Simulation summary

[transition-state theory on RPBE with r²SCAN+rVV10's prefactor] Co monomer on Ta(110) with a quarter of the first-layer atoms replaced by Sn (remark: not checked against measurements; functionals disagree on its spin; the added element's arrangement is assumed): hop frequency per pathway in the easiest direction at 25 °C = 1.1e-08 s⁻¹, hop frequency per pathway in the easiest direction at 100 °C = 0.00014 s⁻¹, hop frequency per pathway in the easiest direction at 250 °C = 6.6 s⁻¹, hop frequency per pathway in the easiest direction at 400 °C = 2600 s⁻¹
[r²SCAN+rVV10] hydroxylated monoclinic HfO2(-111), with 2.3 terminal OH and 2.3 bridging OH per nm², band of the O-H stretch of weakly hydrogen-bonded OH bonded to two Hf (one mode per cell) at the reacting site after the step O-H* + HfI4 → O-HfI3* + HI, 1.3 nm² cell (remark: not checked against measurements; the product may have lower forms): IR band intensity per simulation cell (electric field along the surface normal) = 2.1 km/mol
[DFT (r2SCAN)] amorphous In-Ga-Zn-O (In:Ga:Zn = 2:1:1), O atom (bonded to 4 In; 2.61 Å from the defect) at interstitial H (charge -1; as H on metal; nearest metals Zn at 1.6 Å, In at 2.0 Å, In at 2.4 Å, Zn at 2.8 Å and Ga at 3.7 Å) (remark: such values missed their lab check; a learned potential made the glass; usually not the lowest form at this charge; includes a lasting rearrangement of the glass): C_Q (e²qQ/h) of ¹⁷O = -2.09 MHz, asymmetry parameter of the nuclear quadrupole interaction = 0.86
[DFT (r2SCAN)] LiAl3 (Pm-3m), interstitial Al (Al(i)) (remark: this method missed its lab check on diffusion in compounds; its lowest form is Al on Li's site plus Li interstitial): migration barrier = 0.13 eV, Ea of diffusion including the defect formation energy, stoichiometric compound at 300 °C = 2.49 eV, migration barrier relative to the lowest metastable state along the path = 0.02 eV
[DFT (r2SCAN)] palladium at the commensurate interface between Cu(111) and the Ta-terminated (0001) surface of trigonal Ta2N, area per solute 0.72 nm², supercell with 13:9 surface cells, rotation angle 13.9°, in-plane strains in Ta2N of -1.2% and -1.2% (remark: not checked against measurements; an idealized interface, with no sites tried inside the Ta2N; the conductor would break within itself first): ΔE_seg (free surface) for a solute moving from a bulk Cu substitutional site onto the Ta2N fracture surface, negative if bound = -0.47 eV
[r²SCAN+rVV10//rev-vdW-DF2] CH3F adsorbed on the Al/Ni termination of NiAl(110) (remark: the same calculation in rev-vdW-DF2 missed its lab check on binding energies): Gibbs free energy change on adsorption (harmonic) at 200 °C and 10 Pa = 0.72 eV, Gibbs free energy change on adsorption (harmonic) at 300 °C and 10 Pa = 0.91 eV, Gibbs free energy change on adsorption (harmonic) at 400 °C and 10 Pa = 1.11 eV
[LDA on r²SCAN+rVV10 geometries] unsupported (100) nanosheet comprising 6 cationic layers of orthorhombic Pca21-Hf0.5Zr0.5O2, polar axis c, Hf and Zr in alternate planes, 1×2 cell, bare, doped with 2 N for O and 1 O vacancy per 51 Å² cell, dopants in the middle layers (remark: not checked against measurements; the doped film is only metastable; its sign can depend on which middle layer the dopants took): Δ(ΔE_vac) on doping (higher minus lower vacuum-level face of the undoped film) = -0.18 eV
[HSE06-D3(BJ)//r²SCAN+rVV10] OH-terminated amorphous Ta2O5 (4.7 OH/nm²), reaction O-HfCl3* + H2O → O-HfCl2(OH)* + HCl (co-reactant's ligand exchange; following O-H* + HfCl4 → O-HfCl3* + HCl; the grafted Hf is bonded to two O and one OH of the surface), surface cell area 1.27 nm² (remark: not checked against measurements; one patch of a glass that a learned potential made; other bonds change too): reaction energy ΔE, separated reactants → separated products = 0.43 eV, energy of reaction from isolated reactants to adsorbed products, before any product desorbs = -0.08 eV, E_des of the gaseous product = 0.51 eV
[r²SCAN with half a core hole] amorphous In-Ga-Zn-O (In:Ga:Zn = 1:3:6), O atom (neighbours Zn at 1.82 Å (which has 4 O), Zn at 1.89 Å (4 O), Zn at 1.91 Å (4 O); 2.63 Å from the defect) at an O vacancy (charge +2; the missing O was bonded to 1 Ga and 2 Zn; nearest metals Zn at 1.9 Å, Ga at 2.4 Å, Zn at 2.5 Å, Ga at 2.8 Å and Zn at 3.6 Å) (remark: such values missed their lab check; a learned potential made the glass): change in oxygen K-edge X-ray absorption onset energy from that of the same atom without the defect = -1.35 eV, shift in the center of gravity of the O K-edge absorption relative to the same atom without the defect = 0.08 eV
[r²SCAN+rVV10] one Cu atom on free-standing monolayer 1H-MoSe2 with O in place of one Se of the upper face, where it lands from below (remark: this method missed its lab check): height relative to the layer mid-plane (negative below) = -2.87 Å
[TASK on r²SCAN+rVV10 geometries] Mo(001)/Pca2_1-Hf0.5Zr0.5O2(001)/Mo(001) junction in short circuit, 8 cation layers thick, ordered alloy, bcc Mo strained to match the film, abrupt interfaces, single domain, polarization referenced to cubic fluorite (remark: the same calculation in r2SCAN+rVV10 missed its lab check; the electrode is strained by up to 5.6%; includes any change in the interface's bonding): change in electron Schottky barrier height on polarization reversal (P away from minus toward the electrode) = -0.33 eV
[optB88-vdW//r²SCAN+rVV10] a-SiO2 with a surface OH coverage of 4.1 per nm², RuO4 adsorbed on a full inhibitor layer of methanesulfonic acid (bound by MeSO3H + OH* → CH3SO3* + H2O; 3.4 per nm²), less one molecule per cell,, 1.45 nm² surface unit cell (remark: not checked against measurements; one patch of a glass that a learned potential made; the slab has a lower form): adsorption energy for molecular (undissociated) adsorption, negative if favourable = -0.67 eV
[DFT (PBEsol)] zinc blende AlN doped with 16.7% Sc on the cation sites, stress-free, Al40Sc8N48 SQS supercell, one configuration (remark: not checked against measurements): energy difference from the wurtzite phase, E − E_wurtzite = 44.5 meV per formula unit
[rev-vdW-DF2] sublimation 1/2 Al2(OtBu)6(s) → AlC12H27O3(g), molecular crystal, space group P-1, 1 formula unit per primitive cell, hypothetical packing copied from the In analogue, an ordered model of a disordered crystal (remark: this method missed its lab check on differences between like compounds; probably too high, as the crystal has no thermal expansion or disorder): entropy change from crystal to vapour at 298 K and a pressure of 1 bar = 260 J/(mol K)
[optB88-vdW//rev-vdW-DF2] CH3NCH2* → CH2NCH2* + H* on Cu(111) (remark: the same calculation in rev-vdW-DF2 missed its lab check): activation barrier relative to the adsorbed reactant = 1.25 eV, ETS − E(gas-phase reactant) = 0.42 eV
[ωB97M-V//r²SCAN+rVV10] α-AlF3(01-12) (CN = 5 site), reaction Al* + F* + CH4(g) → Al(CH3)* + HF(g) at a top Al atom (originally bonded to 5 F), surface unit cell of 1.92 nm² (remark: not checked against measurements; a state may be metastable): ΔE_uptake of the ligand = 2.79 eV
[ωB97M-V without VV10//ωB97X-D3(BJ)] gaseous Ge(SH), name: (sulfanyl)germanium (remark: not checked against measurements): mean static electronic polarisability = 8.95 Å^3
[r²SCAN+rVV10] amorphous MoO3 with 4.1 OH/nm² (model of the native oxide on Mo), reaction [C2H3O2]* + Hf(NMe2)4 → NMe2* + [C2H3O2]Hf(NMe2)3* (Hf(NMe2)4 = tetrakis(dimethylamido)hafnium) at a full inhibitor layer of acetic acid (bound by AcOH + OH* → C2H3O2* + H2O; 4.1 per nm²), less one molecule per cell,, 1.46 nm² surface unit cell (remark: not checked against measurements; a structure isn't fully relaxed; one patch of a glass that a learned potential made; the reference layer relaxed to a lower form): ΔEr for forming the adsorbed products from the non-interacting reactants = -1.87 eV
[DD-PBE0] N occupying the oxygen site in amorphous 1:1:4 In-Ga-Zn oxide, relative to half a molecule each of N2 and O2, electron chemical potential at the CBM, O site with original nearest neighbours Zn at 1.90, 1.91 Å and In at 2.07 Å (remark: a learned potential made the glass; not checked against measurements, and a related check on crystals missed; one site in one model; may include the glass's own relaxation): energy required to form the defect in charge state -1 = 3.34 eV
[optB88-vdW//rev-vdW-DF2] net reaction WO2Cl2(g) + 2SiCl4(g) + 7H2(g) = WSi2(s) + 10HCl(g) + 2H2O(g) (remark: this method missed its lab check, putting depositions too far uphill): electronic energy change of the reaction, ΔE = 6.73 eV, reaction free energy at 200 °C with each gas at 1 bar = 5.41 eV, reaction free energy at 300 °C with each gas at 1 bar = 5.06 eV, reaction free energy at 400 °C with each gas at 1 bar = 4.71 eV
[ωB97X-D3(BJ)] gas-phase Ti(CH3)Cl3 + AlH3 ligand-exchange product complex before dissociation into TiH(CH3)Cl2 and AlH2Cl, singlet spin state: molar entropy at 298 K and 1 bar referenced to the isolated reactants = -139.7 J/(mol K), internuclear distance R(Ti–Al) of the additional bond between the two reactant fragments = 2.73 Å, Ti-Al Mayer bond order (extra bond between the reactants) = 0.46, internuclear distance R(Ti–H) of the additional bond between the two reactant fragments = 1.85 Å, Ti-H Mayer bond order (extra bond between the reactants) = 0.46, net charge of the first reactant fragment from Hirshfeld population analysis = -0.10 e
[ωB97M-V/SMD//B3LYP-D4] the aqueous cleavage of the Si-Si bond of Si(OH)2F-SiH3 (a cluster model of silicon) by F⁻, 3 further explicit waters, etchant at 1 mol/L, associative path (remark: this method missed its lab check): gas-phase electronic contribution to ΔG‡ at 25 °C = 56.2 kJ mol⁻¹, continuum solvation correction ΔΔG_solv to the free-energy barrier at 25 °C = 4.9 kJ mol⁻¹, ZPE part of the Gibbs barrier (25 °C) = -9.2 kJ mol⁻¹, thermal enthalpy term ΔH‡_therm of the Gibbs energy of activation at 25 °C = 0.4 kJ mol⁻¹, entropic component of the activation free energy (−TΔS, 25 °C) = -1.9 kJ mol⁻¹
[PBE0-D3(BJ)//ωB97X-D3(BJ)] addition reaction WOCl4 + BH3 → WH(BH2O)Cl4 in the gas phase (remark: not checked against measurements; a species has a lower, rearranged form): H(products) − H(reactants) at 298 K = -35.5 kJ mol⁻¹
[DFT (r2SCAN)] Li/Hf co-substituted wurtzite AlN with cation-site fractions of 2.08% Li and 4.17% Hf, unstressed single-domain crystal, disorder represented by a single Al45Hf2LiN48 quasirandom cell (remark: not checked against measurements): stiffness matrix element C11 = 380 GPa, stiffness matrix element C12 = 136 GPa, stiffness matrix element C13 = 110 GPa, stiffness matrix element C33 = 340 GPa, stiffness matrix element C44 = 116 GPa